First-principles data

According to HSE06//r²SCAN+rVV10, initially bare (111)-oriented Cu2O after a surface uptake of 2.4 × 10¹⁴ HCl/cm² (periodic surface cell, 1.24 nm² in area) (remark: a rebuilt layer, which a real surface needn't reach) has a valence band maximum of the slab's upper half relative to vacuum of -5.70 eV and a conduction band edge of the slab's upper half on the absolute (vacuum) scale of -3.15 eV.
At the r2SCAN level, the (S_O + V_O) complex in beta-gallia in C2/m, monoclinic (on O bonded to 3 Ga at 1.91 Å on average and O bonded to 3 Ga at 1.91 Å on average, magnetization 1 μB per cell at charge +1 and 0 μB per cell at charge 0, not the lowest-energy form at charge 0) (remark: one charge is never the lowest (negative U); the host also self-traps holes; from an extrapolated curve; such barriers missed their lab check, and real ones can be far lower) shows a classical barrier for hole capture at charge state 0 (configuration-coordinate diagram) of 0.10 eV.
According to r2SCAN, amorphous Hf41Si11N48 with one added Mg atom (largest interstitial voids as initial sites, relaxed, arithmetic mean over sites) (remark: a learned potential made the glass) has an electrons lost by Mg at the lowest-barrier hop's transition state (Bader analysis) of 1.62 e, a Bader volume of Mg at the saddle point of the lowest-barrier hop of 5.8 Å3, a magnetic moment of Mg at the easiest hop's saddle of 0 μ_B and a Mg nearest-neighbor distance in the transition state of the easiest hop of 1.99 Å.
At the HSE06-D3//r²SCAN+rVV10 level, HBr adsorbed on hydroxylated monoclinic ZrO2(001), with 7.5 bridging OH per nm² (coverage 0.93 per nm², reacted: split into Br (on Zr) and H (on O), 1 Br-H bond opened) (remark: not checked against measurements; other products may be lower) shows a reaction energy for chemisorption from the gas, with reaction at the surface (negative = exothermic) of -1.72 eV.
According to HSE06, a Si dangling bond (backed by two Si and one Ge, a model of the Pb1 centre) with added F near the interface of SiO2 on Si0.5Ge0.5(001) coherently strained to Si (1.0 Å deep in Si0.5Ge0.5, measured from interface 1) (remark: one site in one model) has a total spin moment in charge state 0 of 0.00 μ_B, a d(F–Si), shortest bond of the F atom, q = 0 of 1.611 Å and an IAO-based partial atomic charge on F at total charge 0 of -0.54 e.
At the HSE06 level, an As vacancy with added F near the interface of Al2O3 on cation-terminated In0.5Ga0.5As(001) (2.0 Å into the In0.5Ga0.5As from interface 1, the upper cation-terminated (001) face of In0.5Ga0.5As against Al2O3) (remark: one site in one model; one charge is only metastable; this method missed its lab check) shows a thermodynamic charge transition level ε(0/-1) referenced to the In0.5Ga0.5As valence band maximum of 1.43 eV, a thermodynamic charge transition level ε(0/-2) referenced to the In0.5Ga0.5As valence band maximum of 1.18 eV and a thermodynamic charge transition level ε(-1/-2) referenced to the In0.5Ga0.5As valence band maximum of 0.93 eV.
According to HSE06 on r²SCAN geometries, an H on metal at interstitial H (charge -1) in amorphous In-Ga-Zn oxide (In:Ga:Zn = 1:3:2) (remark: such values missed their lab check, which had only other elements; a learned potential made the glass; some sites aren't minima in HSE06; some sites include a lasting rearrangement of the glass; most sites probably have a lower form) has a site-averaged ²H quadrupolar coupling magnitude abs(C_Q) over 9 sites bonded to 1 In and 1 Zn of 0.051 MHz and a ²H NQCC magnitude abs(C_Q), averaged over the 4 sites where it is bonded to 2 Zn of 0.069 MHz.
According to r²SCAN with HSE06 band edges, a Li_Ga center in monoclinic GaAl7N8 in Cm, monoclinic (alloy with an ordered atomic arrangement) (remark: a further charge may be stable) has a max. stable charge state q of 0.00 e and a q_min (lowest stable charge state) of -2 e.
At the PBEsol (partly with r²SCAN force constants) + T-matrix level, a Pb_Si center in beta-silicon carbide (zero net charge) (remark: not checked against measurements; from a small supercell, whose images affect the defect strongly) shows a lowest phonon scattering resonance frequency (sharp or broad) from phase-shift analysis of 3.3 THz.
According to r2SCAN, tetragonal tantalum trialuminide (TaAl3) in I4/mmm, tetragonal (D022, (001)[010] shear superimposed on a fixed hydrostatic tension of 2 GPa, all other stress components relaxed, stress and strain taken as increments from the hydrostatic state) has an interatomic distance of the most elongated Ta-Al neighbor pair at 0% applied shear strain of 2.875 Å, an interatomic distance of the most elongated Ta-Al neighbor pair at 1.4% applied shear strain of 2.897 Å, an interatomic distance of the most elongated Ta-Al neighbor pair at 3.5% applied shear strain of 2.933 Å, an interatomic distance of the most elongated Ta-Al neighbor pair at 7% applied shear strain of 2.998 Å, an interatomic distance of the most elongated Ta-Al neighbor pair at 10.5% applied shear strain of 3.072 Å and an interatomic distance of the most elongated Ta-Al neighbor pair at 14% applied shear strain of 3.154 Å.
At the ωB97X-D3(BJ) level, gaseous Co(CH3N(CH3)NH)(acac) (acac: acetylacetonate) (remark: a ground state's spin is unsure) shows a dipole moment of 1.84 D.
According to rev-vdW-DF2, C2H2 at Al-terminated ZrAl3(110) (D0₂₃ phase) has a ΔE_ZPE upon adsorption of 0.08 eV, a q_Bader(ads) of -2.15 e, a work-function difference between the surface with and without the adsorbate, one adsorbate per 1.47 nm² of -0.15 eV and a highest unscaled harmonic adsorbate frequency ω_max of 2969 cm⁻¹.